DFT results

When Na2MoCl5F (Cm) is calculated with PBEsol+DMFT, the largest lasting moment of a d shell in the paramagnet is 1.865 μB and the largest instantaneous moment of a d shell is 2.243 μB.

We ran r2SCAN meta-GGA on a neutral Hf_Zn center in Hf4Ir3Zn (I4/mmm, No. 139) (32-atom cell, from the pure elements) and found that its formation energy is 1.17 eV.

We ran BEEF-vdW on Sr2ZnSbP (Ima2) (remark: doubtful: it includes the strain energy of another functional's geometry) and found that its energy of mixing from Sr2ZnSb2 and Sr2ZnP2 in the Ibam structure is 39.28 meV/atom.

We ran DFT-LDA on a 2D slab of PtSSe (P-3m1, No. 164) (1 layer) (remark: doubtful) and found that its electron affinity is 5.08 eV.

We ran DFT (PBEsol) on ScPtGe (001) (Pnma, No. 62) (14.8 Å film) (remark: doubtful) and found that its density of states within about 0.2 eV of the Fermi level is 0.492 states/eV per atom.

We ran DFT (PBEsol) on Ba2V3O9 (P2_1, No. 4) and found that its formation energy is -2.75 eV/atom.

We ran DFT-LDA on CsNiC2N2Br (I4/mmm, No. 139) and found that its calculated gap between filled and empty levels is 0.329 eV.

We ran TPSSh on CdHgZn2S3Se (Cm, No. 8) and found that its volume is 23.6 Å³/atom.

When a neutral Cd-on-Zn antisite (site 2 of 2) in Mg3CdZn2Se6 (Cm) (36-atom cell, from the pure elements) is calculated with DFT-LDA (remark: doubtful: it includes the strain energy of another functional's geometry), the formation energy is 0.02 eV.

We ran HSE06 hybrid DFT on Ca2NbN3 (001) (C2/c, No. 15) (7.9 Å film) and found that its mean distance to the nearest neighbour is 2.043 Å, its distance between the film's outermost nuclei is 7.425 Å and its shortest distance between two atoms is 1.838 Å.

When a Si_Al center in Hf2PdAl3 (P6_3/mmc, No. 194) (1 in 18) is calculated with r2SCAN+rVV10, the density of states within about 0.4 eV of the Fermi level is 0.717 states/eV per atom.

We ran rev-vdW-DF2 on Nb2SiSSe (P3m1, No. 156) and found that its density of states within about 0.4 eV of the Fermi level is 0.468 states/eV per atom.

When LuMoO4Cl (001) (P-1, No. 2) (13.0 Å film) is calculated with DFT-LDA, the ionization energy is 8.18 eV.

When Pd6In2SnSb (Pmm2, No. 25) is calculated with MACE-MPA-0 (machine-learned potential), the highest zone-centre vibration of the computed cell is 219.6 cm⁻¹.

When InSnI3 (0001) (R-3, No. 148) (7.8 Å film) is calculated with DFT (PBEsol), the electron affinity is 2.97 eV.

We ran r2SCAN meta-GGA on a Zr_In center in InN (F-43m, No. 216) (6.25% Zr) and found that its lattice constant a is 5.007 Å, its mean distance from the doped site to its 4 nearest neighbours is 2.086 Å and its change in volume per atom is 0.457 %.